Q: What does r2SCAN give for SnAuCu₃ (P2₁3) (remark: elastically unstable)?
A: The density is 10.7 g/cm³.

Q: What does r2SCAN give for AlFe₃ (Fm3̄m)?
A: The states at the Fermi level per eV per atom of its element (Fe 3d) is 1.29 and the states at the Fermi level per eV per atom of its element (Al 3p) is 0.29.

Task: estimate the r²SCAN+U+rVV10 result for TlMnAsI6 (P312).
Answer: electron density of states mass 3.0 m_e, effective density of conduction states at 300 K 1.3e+20 per cm³, distance to the next conduction band of its spin 0.00 eV, hole mass 1.1 m_e, hole density of states mass 2.1 m_e and effective density of valence states at 300 K 7.6e+19 per cm³

Task: estimate the r2SCAN result for ordered Ba₀.₅Sr₀.₅In (P4/mmm).
Answer: field gradient Vzz (Ba) -4.11 ×10²¹ V/m², field gradient's asymmetry (Ba) 0.00, quadrupole coupling size (Ba) 23.5 MHz, highest NQR line (Ba) 11.7 MHz, field gradient Vzz (Sr) 2.46 ×10²¹ V/m² and field gradient's asymmetry (Sr) 0.00

Measurements on CrSi2 (P6222) find an electron mass of 12 m_e (C40, density-of-states).
Q: What does r2SCAN give for C40 CrSi2 (P6222)?
A: The electron mass (in the ab plane) is 0.89 m_e and the electron mass (along c) is 1.6 m_e.

Task: estimate the r2SCAN result for CsK2Au3 (P4/mmm).
Answer: volume 33 Å³ per atom

Task: estimate the r²SCAN+rVV10 result for ordered Ga₀.₂Al₀.₈Sb (Imm2).
Answer: mean electron effective mass 0.25 electron masses

Q: What does r2SCAN give for Ga₃Au₄YSr₂ (P4̄m2)?
A: The elastic constant (C11) is 106 GPa, the elastic constant (C12) is 39.9 GPa, the elastic constant (C13) is 62.3 GPa, the elastic constant (C33) is 101 GPa, the elastic constant (C44) is 18.5 GPa and the elastic constant (C66) is 25.8 GPa.

Task: estimate the r²SCAN+rVV10 result for C30H48O (P1).
Answer: mean Bader basin volume (C) 7.9 Å³, mean Bader basin volume (H) 6.6 Å³ and mean Bader basin volume (O) 17.9 Å³

Q: What does r²SCAN+U give for BaFeSe₂O₈ (P1̄)?
A: The mean spins with what they induce (Fe) is 4 μB.

Task: estimate the r2SCAN result for Ti8Nb2CrSb5 (I422).
Answer: log moment slope with log volume 3.50 and hydrostatic bulk modulus 123 GPa

Task: estimate the r²SCAN+rVV10 result for C₉H₁₀NO₉Sm (P1̄).
Answer: electrons per atom (filled shells, C 2p) 2.4, band centre from the valence band top (filled shells, C 2p) -5.43 eV, electrons per atom (filled shells, O 2p) 4.7 and band centre from the valence band top (filled shells, O 2p) -3.84 eV

Q: What does r²SCAN+U give for NiAg₂F₆ (P4₂/mnm)?
A: The plasma frequency is 0.25 eV, the rms Fermi velocity is 1.07 ×10⁵ m/s, the resistivity times mean free path is 982 ×10⁻¹⁶ Ω m², the lowest plasma frequency is 0.21 eV, the highest plasma frequency is 0.27 eV and the resistivity times mean free path along best axis is 936 ×10⁻¹⁶ Ω m².

Q: What does r2SCAN give for Cu₄RhMg₅ (P4/mmm)?
A: The plasma frequency is 6.38 eV, the rms Fermi velocity is 8.99 ×10⁵ m/s, the resistivity times mean free path is 11.5 ×10⁻¹⁶ Ω m², the lowest plasma frequency is 5.44 eV, the highest plasma frequency is 6.81 eV and the resistivity times mean free path along best axis is 10.3 ×10⁻¹⁶ Ω m².

Task: estimate the r²SCAN+rVV10 shifted to the HSE06 gap result for TlBaNpS4 (I4mm).
Answer: refractive index at 589 nm (across c) 2.92 and refractive index at 589 nm (along c) 3.15

Q: What does r²SCAN+rVV10 give for Bi₂InFr (C2/c)?
A: The states at the Fermi level per eV per atom of its element (In 5s) is 0.003, the states at the Fermi level per eV per atom of its element (In 5p) is 0.019, the states at the Fermi level per eV per atom of its element (Bi 6s) is 0.002 and the states at the Fermi level per eV per atom of its element (Bi 6p) is 0.068.

Q: What does r2SCAN give for RhNi₂Zr (P4/mmm)?
A: The site moments (Zr) is -0.08 μB, the site moments (Ni) is 0.35 μB and the site moments (Rh) is 0.16 μB.

Q: What does r2SCAN give for Au₄PdMg₂ (I4/mmm)?
A: The electrons per atom (filled shells, Pd 4d) is 9.5, the band centre from the Fermi level (filled shells, Pd 4d) is -2.98 eV, the electrons per atom (filled shells, Au 5d) is 9.8 and the band centre from the Fermi level (filled shells, Au 5d) is -4.81 eV.

Task: estimate the r²SCAN+rVV10 shifted to the HSE06 gap result for Bi₃Al₂Cs₃ (P2₁/m).
Answer: theoretical onset above band gap 0.04 eV, onset of direct absorption at 10 per μm 1.92 eV, direct absorption at 589 nm 16 per μm and efficiency of an ideal solar cell 0.5 μm thick by direct absorption 30.5 %

Q: What does r²SCAN+rVV10 give for Bi3Sb (Pmm2)?
A: The resistivity times mean free path along worst axis is 272 ×10⁻¹⁶ Ω m².

Q: What does r2SCAN give for SnScF₅ (Immm)?
A: The hole mass (along a) is 0.84 m_e, the hole mass (along c) is 0.84 m_e and the hole mass (along b) is 10 m_e.

Task: estimate the r2SCAN result for CuZrGeP (P4/nmm).
Answer: electrons per atom (filled shells, Zr 4d) 3.2, band centre from the Fermi level (filled shells, Zr 4d) -3.24 eV, electrons per atom (filled shells, Cu 3d) 9.7, band centre from the Fermi level (filled shells, Cu 3d) -4.08 eV, electrons per atom (filled shells, Ge 4s) 1.3 and band centre from the Fermi level (filled shells, Ge 4s) -9.16 eV

Task: estimate the r²SCAN+rVV10 result for CsNaZrCl6 (P-31c).
Answer: electrons per atom (filled shells, Cs 5p) 6.0, band centre from the valence band top (filled shells, Cs 5p) -5.61 eV, electrons per atom (filled shells, Zr 4d) 2.3, electrons per atom (filled shells, Cl 3p) 5.5 and band centre from the valence band top (filled shells, Cl 3p) -1.02 eV

Task: estimate the r2SCAN result for Al₄RuY (Pmma).
Answer: interband ε2 (0.5 eV) 21, interband ε2 (0.75 eV) 18, interband ε2 (1 eV) 17, interband ε2 (1.25 eV) 21, interband ε2 (1.5 eV) 30 and interband ε2 (2 eV) 24

Task: estimate the r²SCAN+rVV10 result for AgNaCsCl₃ (P2₁/m).
Answer: electron mass (along b) 0.49 m_e, electron mass (at 2° from c) 0.63 m_e and electron mass (at 2° from the normal to the bc plane) 0.74 m_e

Task: estimate the r2SCAN result for Au₄Ca₃Ge₂ (C2/m).
Answer: states at Fermi level with spin-orbit coupling 0.41 per eV per atom

Task: estimate the r²SCAN+U result for Ti₄LaCa₃O₁₂ (Pm) (remark: metallic, and in good metals electrons carry most of the heat).
Answer: bulk over shear modulus 1.93, longitudinal sound speed 8.27 km/s, transverse sound speed 4.58 km/s, mean sound speed 5.10 km/s, Debye temperature 672 K and minimum lattice thermal conductivity 1.9 W/(m K)

Q: What does r2SCAN give for Au₂Li (Cmcm)?
A: The mean interband ε2 from 800 to 2500 nm is 34.

Q: What does r2SCAN give for Pd₅Sc (Cmmm)?
A: The elastic constant (C44) is 85.0 GPa, the elastic constant (C55) is 88.8 GPa and the elastic constant (C66) is 88.2 GPa.

Task: estimate the r²SCAN+rVV10 result for Sr2HgSbP (Cmc21).
Answer: nearest neighbours (Hg–P) 2.68 Å, nearest neighbours (Sr–P) 2.97 Å and nearest neighbours (Hg–Sb) 3.00 Å

Q: What does r2SCAN give for SnPt₆Ba₂B (R3̄m)?
A: The elastic constant (C11) is 141 GPa, the elastic constant (C12) is 84.7 GPa, the elastic constant (C13) is 111 GPa, the elastic constant (C33) is 180 GPa, the elastic constant (C44) is 47.6 GPa and the elastic constant (C14) is -9.4 GPa.

Q: What does r2SCAN give for NiSc₂ (Fd3̄m)?
A: The reflectance (450 nm) is 54 %, the reflectance (550 nm) is 53 %, the reflectance (633 nm) is 50 % and the reflectance (650 nm) is 50 %.